Calculated properties

Within ωB97M-V//r2SCAN+rVV10, the reaction O-H* + HfCpCl3 → O-Hf(C5H5)Cl2* + HCl (HfCpCl3 = trichloro(cyclopentadienyl)hafnium) at a full inhibitor layer of acetic acid (bound by AcOH + OH* → C2H3O2* + H2O; 3.4 per nm²) on amorphous SiO2 with 4.1 OH per nm² (1.45 nm² cell) (remark: not checked against measurements; one patch of a glass that a learned potential made; the slab has a lower form) is found to have a ΔE, separated reactants → adsorbed products of 0.42 eV.
1T-HfSe2 monolayer, free-standing, with adjacent upper-face and lower-face Se vacancies at minimum separation and one Pd atom (adsorption site, 46-atom periodic sheet) was studied in HSE06+rVV10 on r2SCAN+rVV10 geometries, where its E_HOMO − E_vac (atom side) equals -4.91 eV and its energy of the lowest unoccupied state referenced to the atom-side vacuum level equals -4.62 eV.
diffusion of the Mo vacancy along the coincidence interface of tetragonal MoSi2(110) with N-terminated wurtzite AlN(000-1) (4:9 coincidence cell, rotation angle 0.1°, AlN strained by -2.8% and -3.1%) was studied in PBEsol (remark: the same calculation in r2SCAN missed its lab check; an idealized interface), where its segregation energy relative to the same defect in bulk MoSi2 (negative = favourable) equals -2.24 eV.
Within r²SCAN, a freestanding 1.78-nm-thick (111)-oriented thin film of iridium (Fm-3m) (thickness of 8 atomic planes) is found to have a relaxed interlayer distance between layers 1 and 2 from the top of 2.173 Å, a relaxed interlayer distance between layers 2 and 3 from the top of 2.210 Å and a relaxed interlayer distance between layers 3 and 4 from the top of 2.236 Å.
Within HSE06, B on Si's site next to interstitial Mn in diamond cubic Si (Fd-3m) (charge +1, spin 5/2, about C3v symmetry, nucleus: Si with 4 Si at 2.36 to 2.42 Å and 1 Mn at 2.82 Å, 2.82 Å from the atom with the most spin, mean of 3 alike) (remark: the isotropic part lacks core polarization) is found to have a ²⁹Si isotropic hyperfine coupling constant of -5.09 MHz and an anisotropic HF interaction constant b for ²⁹Si (defined by A∥ = a + 2b) of -0.86 MHz.
An ordered monolayer of the thiol C6H6S (R-SH → RS* + ½ H2, R = phenyl) on bare Ru(0001) (4.54 molecules per nm², 2 per cell) was studied in optB88-vdW on rev-vdW-DF2 geometries (remark: not checked against measurements), where its reaction energy per molecule relative to the uncoated surface and gas-phase molecules (negative = favorable) equals -2.42 eV.
Within LAK on r2SCAN geometries, an O atom (bonded to 2 In and 1 Ga; 2.91 Å from the defect) at interstitial H (charge -1; as a hydroxyl; nearest metals Zn at 2.4 Å, Zn at 2.6 Å, Ga at 2.7 Å, In at 2.8 Å and In at 2.8 Å) in a-In–Ga–Zn–O with cation ratio In:Ga:Zn = 4:2:3 (remark: such values missed their lab check; a learned potential made the glass; metals trap two of the electrons, and in HSE06 such forms are almost never as stable as charge +1) is found to have an oxygen-17 quadrupolar coupling C_Q of 4.33 MHz.
Within harmonic transition-state theory on RPBE//rev-vdW-DF2, the reaction Al(N(CH3)2)(C2H5)* → Al(C2H5)* + N(CH3)2* on Al-terminated Al3Ta(110) is found to have a log10 of the forward rate constant in s⁻¹ at 200 °C of 4.7, a log10 of the forward rate constant in s⁻¹ at 300 °C of 6.2, a log10 of the forward rate constant in s⁻¹ at 400 °C of 7.3 and a log10 of the reverse rate constant in s⁻¹ at 300 °C, per site at unit coverages of 9.0.